| formula | symmetry | case | method | remark | result |
|---|---|---|---|---|---|
| LaRh2NiB | P4/mmm | - | LDA | - | E_f -0.60 eV atom⁻¹ |
| MnFeNiGa | F-43m | at 5 GPa | MACE-MPA-0 (machine-learned potential) | - | volume 11.8 A^3/atom |
| GeZr3C3Sn | Pmm2 | - | r²SCAN+rVV10 | - | D(E) averaged from about 0.2 eV below to about 0.2 eV above EF 0.439 states/eV per atom |
| ZrTiPd2Cu2In2 | P-4m2 | - | vdW-DF3-opt2 | - | theoretical band gap 0.00 eV |
| AgScS2 | P-4m2 | - | PBEsol | - | hole effective mass (harmonic mean over directions) 0.974 m₀; shear modulus (VRH average) 8.95 GPa; aggregate Young's modulus Y (VRH) 25.67 GPa; elastic stiffness c11 92.00 GPa; elastic stiffness c12 57.45 GPa |
| TaWSe3Te | P3m1 | +3% biaxial strain in the (0001) plane | r²SCAN+rVV10 | - | ε⊥ (normal to the (0001) plane) -1.045 % |
| ordered Mn2Ga0.5Al0.5 | Cmmm | - | r²SCAN+rVV10 | doubtful: the reference from which the result counts may be unsound | E_f 0.04 eV atom⁻¹ |
| AgGa3As2Se2 | P-4m2 | - | PBEsol0 | - | theoretical band gap 1.61 eV |
| Li2CdSnBr6 | R3 | - | PBEsol | - | ε(0) 15.3 |
| In4BAsP2Sb2 | Cm | - | PET-MAD-S 1.6+D3(BJ) (machine-learned potential) | - | compression modulus 63 GPa |
| PbHg4S4Se | R3m | - | TPSSh | - | theoretical band gap 0.67 eV |
| V2W | P-3m1 | - | PBEsol | - | volume 13.9 A^3/atom |